Computed values

We ran DFT (r2SCAN) on CmVO4 [P21/c] and found that its calculated smallest direct gap is 3.30 eV.
When Sr2(O2)F2 [C2/m] is calculated with hybrid DFT (HSE06), the calculated smallest direct gap is 5.31 eV and the calculated energy gap including spin-orbit interaction is 5.01 eV.